Computed values

HgReCl6 (R3, rhombohedral) / r2SCAN+rVV10 / gain of a spin spiral over the lowest collinear order 4.1 meV per magnetic atom / twist of the spin spiral 189 ° per nm / period of the spin spiral 19 Å / angle from collinear of the spiral's nearest spins that turn 62 °